{"formula": "amorphous TiO2 with 4.1 OH per nm²", "case": "inhibitor layer of trimethoxy(propyl)silane (bound by Si(nPr)(OMe)3 + H* → SiC5H13O2* + CH4O), 1.46 nm² cell, 0.7 molecules per nm²", "xc": "r2SCAN+rVV10", "remark": "one patch of a glass that a learned potential made; sensitive to the site", "fraction of surface area covered by the molecules' vdW spheres": 0.31, "diameter of the largest gap in the layer [Å]": 7.4, "mean height of the topmost atoms of the molecules above the surface [Å]": 3.4}
{"formula": "gaseous GeMe2Br2", "case": "name: dibromodimethylgermane", "xc": "ωB97X-D3(BJ)", "central atom–ligand distance d(Ge–C) [Å]": 1.932, "central atom–ligand distance d(Ge–Br) [Å]": 2.300, "∠Br–Ge–Br [°]": 107, "Br–Ge–C angle [°]": 108, "∠C–Ge–C [°]": 117}
{"formula": "Al(CH3)2Br adsorbed on Al/Sc-terminated Al3Sc(111)", "xc": "rev-vdW-DF2", "remark": "some starts fell apart, so it may be short-lived", "shortest bond from adsorbate Al to surface Al [Å]": 2.94, "d_min(Al–Sc), adsorbate Al to surface Sc [Å]": 3.26, "d_min(Br–Sc), adsorbate Br to surface Sc [Å]": 2.71, "length of the Al–Br bond in the adsorbed state [Å]": 2.47, "length of the Al–C bond in the adsorbed state [Å]": 1.98}
{"formula": "bare Mo(110)", "case": "reaction MoO2(acac)2 → C10H13MoO6* + H* (by C-H scission; MoO2(acac)2 = bis(acetylacetonato)dioxomolybdenum) at a full inhibitor layer of bis(dimethylamino)dimethylsilane (bound by SiMe2(NMe2)2 → SiC6H17N2* + ½ H2; 2.0 per nm²), less one molecule per cell,, 1.54 nm² cell", "xc": "optB88-vdW//r2SCAN+rVV10", "remark": "not checked against measurements", "apparent barrier (transition state vs. separated reactants) [eV]": -4.63, "ETS − EIS, with the adsorbed state as initial state (IS) [eV]": 0.79, "ΔE‡ shift of the TS level by the inhibitor (inhibited − uninhibited, best site on each) [eV]": 1.11, "ΔE, separated reactants → adsorbed products [eV]": -5.49}
{"formula": "Al(OiPr)3 adsorbed on bare Cu(111)", "case": "molecular adsorbate, areal density 0.67 nm⁻²", "xc": "rev-vdW-DF2", "remark": "the same calculation in r2SCAN+rVV10 missed its lab check; counts from the monomer, though the vapour can be largely dimers", "adsorption energy E_ads (negative = exothermic) [eV]": -1.76}
{"formula": "RuO4 adsorbed on Si0.5Ge0.5(100)-(2×1), with one H on each dimer atom", "case": "coverage 0.82 per nm², intact", "xc": "HSE06-D3//r2SCAN+rVV10", "remark": "not checked against measurements; the gap nearly closes, so it's sensitive to the cell and method; one random arrangement of the alloy; at best metastable, as a reacted form is lower in r2SCAN+rVV10; a bond of the surface opens", "adsorption energy E_ads (negative = exothermic) [eV]": -4.02}
{"formula": "amorphous SiO2 with a surface OH concentration of 4.1 per nm²", "case": "reaction O-H* + Si2H6 → O-SiH3* + SiH4 (first ligand exchange), 1.45 nm² simulation cell", "xc": "transition-state theory on r2SCAN+rVV10", "remark": "this method missed its lab check on barriers; one patch of a glass that a learned potential made", "log10 of the reaction rate per free site in s⁻¹ from the gas at 1 Torr and 100 °C": -16.6, "log10 of the reaction rate per free site in s⁻¹ from the gas at 1 Torr and 200 °C": -12.8, "log10 of the reaction rate per free site in s⁻¹ from the gas at 1 Torr and 300 °C": -10.3, "log10 of the reaction rate per free site in s⁻¹ from the gas at 1 Torr and 400 °C": -8.6, "log10 of the rate coefficient in s⁻¹ for crossing the barrier out of the adsorbed state at 100 °C": -12.3, "log10 of the rate coefficient in s⁻¹ for crossing the barrier out of the adsorbed state at 200 °C": -7.3}
{"formula": "an adatom of Pd on free-standing monolayer h-BN", "xc": "r2SCAN+rVV10", "favoured charge state q for EF in the middle of the gap [e]": 0.00}
{"formula": "interstitial sulfur embedded within a suspended 2H-phase WS2 monolayer subjected to 2% equibiaxial tension", "xc": "HSE", "remark": "the same atoms are lower as another defect; not checked against measurements", "binding energy of the free neutral atom to the sheet (positive if bound) [eV]": -3.05}
{"formula": "removal of one iodine atom from an isolated PtI3 molecule to leave PtI2", "xc": "CCSD(T)//ωB97X-D3(BJ)", "remark": "not checked against measurements; includes a large, rough spin-orbit shift", "ΔE_diss(0 K) [eV]": 1.29}
{"formula": "a-InGaZnO (In:Ga:Zn = 3:1:1)", "case": "O atom (bonded to 1 In and 2 Ga; 3.67 Å from the defect) at interstitial H (charge -1; as a hydroxyl; nearest metals Ga at 2.4 Å, Zn at 2.7 Å, Ga at 2.8 Å, Zn at 2.8 Å and Zn at 3.0 Å)", "xc": "r²SCAN", "remark": "not checked against measurements; a learned potential made the glass; it may ionize in a larger cell; metals trap two of the electrons, and in HSE06 such forms are almost never as stable as charge +1; includes a lasting rearrangement of the glass; without the cell's charged background, about 0.2 eV higher per unit of positive charge; with the core hole its sign may differ", "initial-state O 1s core-level binding energy shift relative to the O average in the defect-free film [eV]": -0.22, "initial-state oxygen 1s core-electron binding energy minus that of the same atom without the defect [eV]": 0.22}
{"formula": "unsupported (001) nanosheet comprising 6 cationic layers of orthorhombic Pca21-HfO2", "case": "4 H2O added per 26 Å² cell on each of the two surfaces, polar c axis, (+) and (−) faces those of the as-cut slab", "xc": "LDA on r2SCAN+rVV10 geometries", "remark": "the same calculation in r2SCAN+rVV10 missed its lab check; the film left that phase as it relaxed, and what it became depends on the search; rough, as the bare film leaves this phase", "adsorption energy per H2O relative to the bare film (negative if favorable) [eV]": -1.480}
{"formula": "β-Si3N4", "sg": "P63/m", "case": "interstitial As, charge +2, 1 unpaired electron, no free-carrier scattering, averaged over directions", "xc": "PBEsol (partly with r2SCAN force constants) + T-matrix and Boltzmann transport", "remark": "the same calculation in r2SCAN missed its lab check on dopants that give free carriers; the defect's scattering is probably a little low; leaves out scattering by the defect's spin or reorientation; this method makes the pure crystal's conductivity far too high; rough, as an atom is too loosely held to be harmonic", "phononic thermal conductivity at room temperature with 1 × 10¹⁷ defects per cubic centimeter [W/m-K]": 163, "κ_lat(300 K) at a defect concentration of 1×10¹⁸ cm⁻³ [W/m-K]": 161, "phonon thermal conductivity at room temperature and a defect density of 1 × 10¹⁹ cm⁻³ [W/m-K]": 149, "lattice thermal conductivity (LTC) with 1 × 10^20 defects/cm^3 at room temperature [W/m-K]": 98.5, "phonon thermal conductivity at room temperature and a defect density of 1 × 10²¹ cm⁻³ [W/m-K]": 32.8}
{"formula": "Si(OEt)4 adsorbed on bare W(110)", "case": "molecular adsorbate, areal density 0.88 nm⁻²", "xc": "r2SCAN+rVV10", "remark": "partly dissociated, with a bond stretched by over 18%; at best metastable, as a reacted form is lower in r2SCAN+rVV10", "deformation energy of the surface [eV]": 0.26, "adsorbate deformation energy [eV]": 4.10, "interaction energy of the deformed adsorbate and surface [eV]": -7.01, "nonlocal dispersion component of E_ads [eV]": -1.20}
{"formula": "hexagonal Al5Rh2", "sg": "P63/mmc, No. 194", "xc": "rev-vdW-DF2", "highest phonon wavenumber, LO-TO splitting not included [cm⁻¹]": 436, "zero-point energy [eV per atom]": 0.043, "molar vibrational entropy at 298 K (per mole of formula units) [J/(mol K)]": 184.1}
{"formula": "the gas-phase reaction Si(tBu)(OMe)3 → Si(OMe)3 + tBu", "xc": "r2SCAN-D4//PBE0-D3(BJ)", "bond dissociation enthalpy at 298 K [kJ mol⁻¹]": 321.0}
{"formula": "dissociative electron attachment to gas-phase MoOCl(NH2) yielding O⁻ and MoCl(NH2)", "xc": "CCSD(T)//ωB97X-D3(BJ)", "remark": "not checked against measurements; some of this molecule's thresholds have a large triples correction; a ground state's spin is unsure", "0 K thermochemical threshold energy [eV]": 5.21}
{"formula": "dissociative electron attachment to gas-phase ZnFCl yielding F⁻ and ZnCl", "xc": "PBE0-D3(BJ)//ωB97X-D3(BJ)", "remark": "not checked against measurements", "0 K thermochemical threshold energy [eV]": 1.77}
{"formula": "breakdown of CC(CF3)O already adsorbed on rhodium (111) into CF3CO* and adsorbed C", "xc": "harmonic transition-state theory on optB88-vdW//rev-vdW-DF2", "remark": "the same calculation in rev-vdW-DF2 missed its lab check on barriers", "log10 k_fwd (s⁻¹) at 200 °C": 5.7, "log10 k_fwd (s⁻¹) at 300 °C": 7.0, "log10 k_fwd (s⁻¹) at 400 °C": 7.9, "lg(k_rev/s⁻¹) at 300 °C, site-normalised, unit coverages": 6.0}
{"formula": "aqueous [Fe(NH3)5(H2O)]²⁺", "case": "octahedral, quintet", "xc": "B3LYP-D4/C-PCM with no outer waters", "shortest bond length from Fe to ammonia [Å]": 2.217, "longest bond length from Fe to ammonia [Å]": 2.229, "iron–water bond length [Å]": 2.297}
{"formula": "amorphous In-Zn oxide (In:Zn = 2:1)", "case": "In atom (bonded to 6 O at 2.14 to 2.33 Å), defect-free, quenched sample 1", "xc": "LAK on r2SCAN geometries", "remark": "such values missed their lab check, which had only other elements; a learned potential made the glass", "¹¹⁵In NQCC (C_Q) [MHz]": -111}
{"formula": "t-phase Hf0.5Zr0.5O2 (space group P42/nmc) with 12.5 cation% Ti", "case": "lattice-matched to the polar phase's (001) plane under 0% biaxial strain, own minimum-energy orientation, cation disorder from a single Hf14Zr14Ti4O64 SQS", "xc": "r2SCAN+rVV10", "remark": "this method missed its lab check; the tetragonal cell is distorted, and is tetragonal only on average", "mean static relative permittivity at constant strain": 40.0, "static κ normal to the film at fixed strain, in-plane fourfold axis": 51.1, "minimum principal value of the static relative permittivity tensor at fixed strain": 18.7, "ε2^S (static, ε1^S ≤ ε2^S ≤ ε3^S, principal values)": 46.2, "maximum principal static dielectric constant, strain-clamped": 54.9}
{"formula": "the reaction 3 IrCp(CO)2(g) + 5 SiH3N(CH3)2(g) → Ir3Si5(s) + 4 CpH(g) + 5 HCN(g) + 6 CO(g) + 31/2 H2(g)", "xc": "optB88-vdW//rev-vdW-DF2", "remark": "this method missed its lab check, putting depositions too far uphill", "electronic contribution to the reaction energy [eV]": 11.74, "free energy of reaction, ΔGr, at 200 °C and a partial pressure of 1 bar for each gas [eV]": -4.72, "free energy of reaction, ΔGr, at 300 °C and a partial pressure of 1 bar for each gas [eV]": -7.56, "free energy of reaction, ΔGr, at 400 °C and a partial pressure of 1 bar for each gas [eV]": -10.42}
{"formula": "NiSi(010) (clean surface, Pnma indexing, b = shortest axis)", "case": "C atom (in C10H10Ru; bonded to 2 C and Ru, and to Si of the surface) of reacted RuCp2 (rearranged), θ = 0.89 nm⁻²", "xc": "r2SCAN+rVV10", "remark": "the thin slab distorts; the surface is metastable, as it has a lower form; other products may be lower", "r(C-C) [Å]": 1.44, "d(C–Ru) [Å]": 2.21, "C(adsorbate)-Si(surface) bond distance [Å]": 1.89, "height h above the top non-H atom of the adsorbate-free slab [Å]": 1.8}